Calculated properties

With r²SCAN+rVV10, we obtain for tetragonal HfSb2O4S in P4/mmm a magnetization M of 0.00 μB/atom.
With r²SCAN+rVV10, we obtain for rhombohedral LiMg4Pd4GeSb3 in R3m a magnetization M of 0.00 μB/atom.